Computed values

Q: What does r2SCAN meta-GGA give for the (010) surface of AuAsTe (Cm) (8.0 Å film)?
A: The work function is 4.60 eV.

Task: estimate the HSE06 hybrid DFT result for triclinic CuMg2As2O8(001) (P-1) (film thickness 6.2 Å).
Answer: average distance from each atom to its closest neighbor 1.739 Å, slab thickness between the outermost nuclei 4.693 Å and minimum interatomic distance 1.653 Å

Task: estimate the r2SCAN meta-GGA result for the neutral V_{Sr} defect in tetragonal Sr2Rh3AgSb4 (strontium rhodium silver antimonide) (P-4m2) (30 atoms/cell).
Answer: density of states N(E) averaged over approximately E_F ± 0.4 eV 0.572 states/eV per atom

Task: estimate the r2SCAN+SOC result for Mg substituting for Sc in ScRhAu2 (P4/mmm) (1 in 8) (remark: doubtful: it includes the strain energy of another functional's geometry).
Answer: substitution energy E_sub 1.18 eV

Task: estimate the SevenNet-0 (machine-learned potential) result for Sc3In2Se6 (C2/m).
Answer: lowest zone-center optical phonon frequency (negative if imaginary) 37.21 cm^-1

Q: What does DFT (PBEsol) give for a (10-11) film of ZrGe2O6 (~12 Å thick, indexed on the ordered crystal's axes, outermost O replaced by S)?
A: The E_vac − E_CBM is 3.95 eV.

Q: What does HSE06 hybrid DFT give for rhombohedral Ti-Pt-Al compound TiPt2Al4(11-20) (R-3m) (film thickness 10.7 Å) (remark: doubtful)?
A: The work function is 4.57 eV.

Q: What does PBEsol+D3(BJ) give for a sheet of monoclinic ordered BiSbS1.5Te1.5 (Pm) (layer count 2)?
A: The calculated lowest direct band-gap energy E_dir is 0.575 eV.

Task: estimate the r2SCAN+D3(BJ)-ATM+SOC result for the neutral As_{i} defect in monoclinic ordered In0.2Ga0.8As0.2Sb0.8 (Cm) (relative to the pure elements, supercell of 30 atoms) (remark: doubtful: it includes the strain energy of another functional's geometry).
Answer: energy of formation 2.74 eV

Task: estimate the r2SCAN+rVV10 result for tetragonal Co-Ni compound Co4Ni5 (I4/mmm) (remark: doubtful: it includes the strain energy of another functional's geometry).
Answer: formation energy -0.01 eV per atom

Q: What does PET-OMAD-S+D3(BJ) (machine-learned potential) give for the (11-20) face of trigonal RbCdInCl6 (rubidium cadmium indium chloride) (P312) (film thickness 6.7 Å)?
A: The surface formation energy is 0.26 J/m2.

Task: estimate the r2SCAN+SOC result for Mo4C3 (R3m) (remark: doubtful: it includes the strain energy of another functional's geometry).
Answer: formation energy -0.02 eV per atom

Task: estimate the HSE06 hybrid DFT result for a neutral La vacancy (10-fold site) in La5Pd5Zn2 (C2/m) (36-atom cell, from the pure elements) (remark: doubtful: it includes the strain energy of another functional's geometry).
Answer: energy of formation 2.27 eV

Task: estimate the r2SCAN+SOC result for the neutral V_{Pt} defect (site 1 of 3) in tetragonal Pt-Ag compound Pt5Ag (P4/mmm) (24 atoms/cell).
Answer: density of states N(E) averaged over approximately E_F ± 0.4 eV 0.983 states/eV per atom

Q: What does HSE06 hybrid DFT give for a (100) film of HfGe2BiO8 (~10 Å thick, outermost O replaced by Se) (remark: doubtful)?
A: The work function is 6.18 eV.

Task: estimate the r2SCAN+D3(BJ) result for the Bi_{Se} defect (site 2 of 2) in orthorhombic SeO2 (Pmc2_1) (1-in-8 replacement).
Answer: total magnetic moment per cell 1 μB and maximum site-projected spin moment 0.458 μB